Computed values

Crystal, Space group, System, Functional, Result
TiNi2, Cmcm, -, DFT-HSE06, density of electronic states g(E) within roughly 0.4 eV on either side of the Fermi level 0.484 states/eV per atom; max. Γ phonon freq. (computed cell) 299.8 1/cm
WMnFeAl, F-43m, under biaxial strain of +1% in the (001) plane, r2SCAN+rVV10, density of electronic states g(E) within roughly 0.2 eV on either side of the Fermi level 0.144 states/eV per atom; ΔE vs. the undeformed cell 4.032 meV/atom; mean in-plane stress σ∥ (positive = tensile) 5.227 GPa
Sc2InAlN4, P4mm, -, MACE-MPA-0 (machine-learned potential), formation energy per atom -1.11 eV atom⁻¹
LaIr3Rh2, P6/mmm, -, MS-PBEl, mean atomic volume 17.3 Å3/atom
Al4SiGe3O14, R-3m, -, DFT-PBEsol, formation energy per atom -2.22 eV atom⁻¹
In2Al4N5P, P3m1, -, DFT-r2SCAN, density of electronic states g(E) within roughly 0.4 eV on either side of the Fermi level 0.042 states/eV per atom
TaZnAl2, I-4m2, -, LAK, formation energy per atom -0.21 eV atom⁻¹
Pt2Fe7, P-31m, -, DFT-HSE06, density of electronic states g(E) within roughly 0.2 eV on either side of the Fermi level 0.354 states/eV per atom; spin polarization P close to the Fermi level -33.15 %; max. atomic spin moment ms 3.279 μB